Simulation summary

Task: estimate the r²SCAN+rVV10 result for 1,3-dimethylimidazol-2-ylidene adsorbed on bare W(110) (associative (non-dissociative) adsorption at 0.88 nm⁻²).
Answer: shortest bond from adsorbate C to surface W 2.11 Å, shortest bond from adsorbate N to surface W 2.10 Å, largest change in C-C bond length on adsorption 0.109 Å and largest change in C-N bond length on adsorption 0.105 Å

Task: estimate the r2SCAN result for Zn-site Cd at the (11-20) prism-plane stacking fault in ZnO (zinc oxide) (space group P6_3mc) (displacement vector 1/2[1-101], charge state 0) (remark: not checked against measurements).
Answer: segregation energy (on the site nearest the fault plane, negative if bound) -0.133 eV